Calculations on the [Fe(C$_6$H$_9$N$_3$O$_2$)(OH)(H$_2$O)$_3$]2+ cation in aqueous media (octahedral, sextet, ligand bound by 1 carboxyl O and 1 ring N, protonated at amine N and ring N; ligand, in any protonation state: L-histidinate) with ωB97M-V/SMD//B3LYP-D4 with no outer waters yield an ε$_{HOMO}$ of -9.387 eV, a LUMO energy level (E$_{LUMO}$, potentially a diffuse state) of -1.284 eV, an implicit solvation energy of -808.0 kJ/mol and a dipole moment (origin at the center of mass) of 9.31 D.
Calculations on the reaction GeCl3* + H* → GeCl2* + HCl(g) (elimination from an adsorbed fragment; the group's Cl leaves with the other site's H, and its Ge atom bonds to that site) at two bonded surface atoms (Ge-GeCl3 and Ge-H) on Si(110) slab with the remaining surface sites capped by H atoms (in-plane supercell area of 1.25 nm²) with transition-state theory on RPBE//r2SCAN+rVV10 (remark: not checked against measurements; the saddle may be that of another motion) yield a log₁₀[k(400 °C)/s⁻¹] for the barrier-crossing step of 3.3, a log₁₀[k(600 °C)/s⁻¹] for the barrier-crossing step of 5.9, a log₁₀[k(800 °C)/s⁻¹] for the barrier-crossing step of 7.5 and a log₁₀[k(1000 °C)/s⁻¹] for the barrier-crossing step of 8.7.
With r2SCAN+rVV10 with PBEsol's Born charges and ε∞, we obtain for the Ca$_5$Ti$_4$O$_{13}$ member of the Ruddlesden-Popper homologous series (zero stress, Cmc2_1, axes of the ideal Ruddlesden-Popper cell with a ≤ b, single-domain, 0 K, clamped strain) (remark: this method missed its lab check; functionals disagree over twofold along one direction; the cell is polar, so this may be a frozen ferroelectric's response) a min. principal dielectric constant (static) of 41.8, an intermediate principal static dielectric constant of 206 and a maximum principal static relative permittivity of 270.
Calculations on interstitial S (S$_\text{i}$) diffusion in zincblende indium(III) phosphide in F$\bar{4}$3m (path: the lowest for long-range travel, charge 0) with hybrid DFT (HSE06) yield a migration energy of 0.97 eV.